Calculated properties

Compound; Space group; Case; Functional; Remark; Result; experiment
tetragonal Sr₂HfTaO₆; P4/mmm; -; MACE-MPA-0 (machine-learned potential); -; "elastic constant C44 60.07 GPa; Poisson's ratio (Hill average) 0.294; longitudinal speed of sound in a polycrystal 5.941 km/s; transverse speed of sound in a polycrystal 3.211 km/s; elastic Debye temperature 445.0 K"; -
cubic HfIn₃N₄; Pm-3m; -; PBEsol; -; bulk modulus 182 GPa; -
monoclinic ordered Sb₂S₁.₅Te₁.₅; C2/m; -; r²SCAN+D3(BJ); -; volume 29.1 Å³ per atom; -
γ-Ge₃N₄; -; -1% strain applied along the [110] axis; LDA; -; theoretical smallest direct gap 1.897 eV; -
cubic AuIn; Pm-3m; -; PBE; doubtful: it includes the strain energy of another functional's geometry; formation energy -0.08 eV per atom; AuIn (phase not stated): formation enthalpy = -10.8 kcal/mol (298.15 K)
hexagonal NbP; P6₃/mmc; -; PBEsol; -; formation energy -0.58 eV per atom; -
trigonal Co₂NiSi₆; P-3m1; (0001) biaxial strain, ε_∥ = -3.6%, ε_⊥ = 0; SevenNet-0 (machine-learned potential); -; lowest optical phonon at the zone centre (negative if imaginary) 66.84 cm⁻¹; -
trigonal In₅GaSe₅S; P3m1; -1.5% strain applied along the [1-100] axis; SevenNet-l3i5+D3(BJ) (machine-learned potential); -; "energy relative to the unstrained cell 0.918 meV/atom; uniaxial stress, positive in tension -0.687 GPa"; -
monoclinic AuGaTe₂; C2/m; -; MACE-MPA-0 (machine-learned potential); -; volume 25.1 Å³ per atom; -
rhombohedral LaYAl₂O₆; R32; +2% strain applied along the [0001] axis; PET-MAD-S 1.6 (machine-learned potential); -; volume 10.7 Å³ per atom; -
rhombohedral ordered Na₀.₅Li₀.₅TaO₃; R3; -1.5% strain applied along the [11-20] axis; PBE; -; "lattice constant c 13.95 Å; density 6.994 g/cm³; mean distance to the nearest neighbour 1.991 Å; shortest distance from O to its first shell of neighbours 1.922 Å; longest distance from O to its first shell of neighbours 2.303 Å; mean transverse strain 0.309 %"; -
trigonal ordered Ga₀.₅Al₀.₅Sb; P3m1; -; GLLB-SC; -; theoretical band gap 0.81 eV; -